Calculated properties

Q: What does r²SCAN+rVV10 give for OH on the P-dimer-terminated InP(100)-(2×2) surface with one H on each dimer (coverage 0.72 per nm², intact) (remark: a bond of the surface opens)?
A: The shortest O-In bond length between adsorbate and surface is 2.20 Å and the largest O-H bond length change, adsorbed minus free molecule is 0.008 Å.